Simulation summary

| Compound | Symmetry | Theory | Remark | Energy of formation [eV/atom] |
|---|---|---|---|---|
| Tl2Se5 | C2/m | OFR2 | doubtful: it includes the strain energy of another functional's geometry | -0.2 |
| mercury indium bismuth telluride (HgIn4Bi4Te) | R3m, No. 160 | MACE-MPA-0 (machine-learned potential) | - | 0.0 |